Computed values

Formula & Functional & Result \\
\hline
Ti$_9$Se$_2$(010) (Pbam)/TiS$_2$(0001) (P$\bar{3}$m1) interface & r²SCAN+rVV10 & d$_{min}$ (film–substrate) 2.42 Å; interfacial dipole -1.87 eV \\
NdSe$_2$(100) (P2$_1$/c)/Cu$_2$ZnSnSe$_4$(001) (I$\bar{4}$) interface & r²SCAN+rVV10 & d$_{min}$ (film–substrate) 2.61 Å \\
Ru(10$\bar{1}$1) (P6$_3$/mmc)/ZnSnF$_6$(01$\bar{1}$2) (R$\bar{3}$) interface & r²SCAN+rVV10 & d$_{min}$ (film–substrate) 2.21 Å; interfacial dipole -0.850 eV \\
NdMg$_2$(111) (Fd$\bar{3}$m)/TaBO$_4$(100) (I4$_1$/amd) interface & r²SCAN+rVV10 & d$_{min}$ (film–substrate) 2.37 Å; interfacial dipole -1.07 eV \\
I4/mmm Ca4P2O(101) on Fd-3m Si(111), fit 2 & r²SCAN+rVV10 & d$_{min}$ (film–substrate) 2.28 Å \\
Fm-3m Pt(110) on Ia-3 Sc2O3(110) & r²SCAN+rVV10 & d$_{min}$ (film–substrate) 2.10 Å; interfacial dipole 2.01 eV \\
TaC(100) (Fm$\bar{3}$m)/In$_2$Si$_2$O$_7$(010) (C2/m) interface & r²SCAN+rVV10 & d$_{min}$ (film–substrate) 2.11 Å; interfacial dipole -0.104 eV \\
Ag(100) (Fm$\bar{3}$m)/ZrO$_2$(001) (P4$_2$/nmc) interface & r²SCAN+rVV10 & d$_{min}$ (film–substrate) 2.30 Å; interfacial dipole 0.119 eV \\
Ag(100) (Fm$\bar{3}$m)/Al$_4$CO$_4$(010) (Cmc2$_1$) interface, coincidence cell 2 & r²SCAN+rVV10 & d$_{min}$ (film–substrate) 2.35 Å; interfacial dipole -0.438 eV \\
NbP(103) (I4$_1$md)/Sb$_2$Te$_3$(0001) (R$\bar{3}$m) interface & r²SCAN+rVV10 & d$_{min}$ (film–substrate) 2.93 Å; interfacial dipole 0.545 eV \\
TaB$_2$(0001) (P6/mmm)/ZnSiN$_2$(010) (Pna2$_1$) interface & r²SCAN+rVV10 & d$_{min}$ (film–substrate) 2.00 Å; interfacial dipole 0.891 eV \\
Ge$_3$N$_4$(10$\bar{1}$0) (P31c)/Cu$_2$O(110) (Pn$\bar{3}$m) interface & r²SCAN+rVV10 & d$_{min}$ (film–substrate) 1.81 Å \\
TiO$_2$(101) (I4$_1$/amd)/SiO$_2$(100) (I$\bar{4}$2d) interface, coincidence cell 2 & r²SCAN+rVV10 & d$_{min}$ (film–substrate) 1.64 Å \\
Mo(110) (Im$\bar{3}$m)/PtS$_2$(0001) (P$\bar{3}$m1) interface & r²SCAN+rVV10 & d$_{min}$ (film–substrate) 2.35 Å; interfacial dipole -0.720 eV \\
Fm-3m Ag(100) on Ia-3d Y3Al5O12(100), fit 3 & r²SCAN+rVV10 & d$_{min}$ (film–substrate) 2.15 Å; interfacial dipole 0.474 eV \\
LaMg$_3$(100) (Fm$\bar{3}$m)/KNbO$_3$(100) (Amm2) interface & r²SCAN+rVV10 & d$_{min}$ (film–substrate) 2.16 Å; interfacial dipole 1.08 eV \\